Calculated properties

HSE06 + Boltzmann transport with a constant mean free path predicts that LaRu2Ge2 in I4/mmm (r2SCAN structure) (remark: the same calculation in r2SCAN missed its lab check; so anisotropic that a polycrystal's value can lie far from the mean) has an ordinary Hall effect (OHE) coefficient in a weak a-axis magnetic field at 295 K (negative for electrons) of 2.76 ×10⁻¹⁰ m³/C, an ordinary Hall coefficient R0 in the low-field limit (T = 295 K, H ∥ c, negative for electrons) of 1.34 ×10⁻¹⁰ m³/C and a direction-averaged ordinary low-field Hall coefficient RH at 295 K (negative for electrons) of 2.29 ×10⁻¹⁰ m³/C.
HSE06 + Boltzmann transport with a constant relaxation time gives tetragonal Y3Au2 in P4/mbm (geometry optimized at the r²SCAN level) (remark: the same calculation in r2SCAN missed its lab check on Hall coefficients for a constant mean free path) an ordinary Hall effect (OHE) coefficient in a weak a-axis magnetic field at 295 K (negative for electrons) of -3.54 ×10⁻¹⁰ m³/C, an ordinary Hall coefficient R0 in the low-field limit (T = 295 K, H ∥ c, negative for electrons) of 10.9 ×10⁻¹⁰ m³/C and a direction-averaged ordinary low-field Hall coefficient RH at 295 K (negative for electrons) of 1.29 ×10⁻¹⁰ m³/C.
r2SCAN + Boltzmann transport with a constant relaxation time predicts that hexagonal LaAu2 in P6/mmm (geometry optimized at the r²SCAN level) (remark: this method missed its lab check on Hall coefficients for a constant mean free path; the lattice has imaginary phonons at 295 K in one or more functionals) has an ordinary Hall effect (OHE) coefficient in a weak a-axis magnetic field at 295 K (negative for electrons) of 0.215 ×10⁻¹⁰ m³/C, an ordinary Hall coefficient R0 in the low-field limit (T = 295 K, H ∥ c, negative for electrons) of 0.751 ×10⁻¹⁰ m³/C and a direction-averaged ordinary low-field Hall coefficient RH at 295 K (negative for electrons) of 0.394 ×10⁻¹⁰ m³/C.
HSE06 + Boltzmann transport with a constant relaxation time predicts that hexagonal CaHg3 in P63/mmc (geometry optimized at the r²SCAN level) (remark: the same calculation in r2SCAN missed its lab check on Hall coefficients for a constant mean free path; a component's sign depends on the scattering that is assumed) has an ordinary Hall effect (OHE) coefficient in a weak a-axis magnetic field at 295 K (negative for electrons) of -1.40 ×10⁻¹⁰ m³/C, an ordinary Hall coefficient R0 in the low-field limit (T = 295 K, H ∥ c, negative for electrons) of 0.060 ×10⁻¹⁰ m³/C and a direction-averaged ordinary low-field Hall coefficient RH at 295 K (negative for electrons) of -0.910 ×10⁻¹⁰ m³/C.
r2SCAN + Boltzmann transport with a constant relaxation time gives Th3P4-type La3Se4 (geometry optimized at the r²SCAN level) (remark: this method missed its lab check on Hall coefficients for a constant mean free path; without dispersion, so weakly bound layers or chains may lie too far apart) an ordinary RH (295 K, B → 0) of -12.6 ×10⁻¹⁰ m³/C.
r2SCAN+SOC + Boltzmann transport with a constant relaxation time predicts that beta-W-type Nb3In (geometry optimized at the r²SCAN level) (remark: the same calculation in r2SCAN missed its lab check on Hall coefficients for a constant mean free path; the lattice has imaginary phonons at 295 K in one or more functionals; the mean Hall coefficient's sign depends on the scattering that is assumed) has an ordinary RH (295 K, B → 0) of 0.748 ×10⁻¹⁰ m³/C.
RPBE + Boltzmann transport with electron-phonon scattering predicts that hexagonal LiIr in P-6m2 (remark: the same calculation in r2SCAN missed its lab check on Hall coefficients for a constant mean free path; so anisotropic that a polycrystal's value can lie far from the mean; may not be converged) has an ordinary Hall effect (OHE) coefficient in a weak a-axis magnetic field at 295 K (negative for electrons) of 2.31 ×10⁻¹⁰ m³/C, an ordinary Hall coefficient R0 in the low-field limit (T = 295 K, H ∥ c, negative for electrons) of 2.35 ×10⁻¹⁰ m³/C and a direction-averaged ordinary low-field Hall coefficient RH at 295 K (negative for electrons) of 2.32 ×10⁻¹⁰ m³/C.
PBEsol + Boltzmann transport with a constant mean free path predicts that cubic CaCu4In in F-43m (geometry optimized at the r²SCAN level) (remark: the same calculation in r2SCAN missed its lab check; the mean Hall coefficient's sign depends on the scattering that is assumed) has an ordinary RH (295 K, B → 0) of -0.015 ×10⁻¹⁰ m³/C.